Formula  Symmetry  Theory  Atomic volume [A^3/atom]
Janus SnSSe  -  MACE-MPA-0+D3(BJ) (machine-learned potential)  24.0
SrAl2Ge2  P-3m1  RPBE  24.4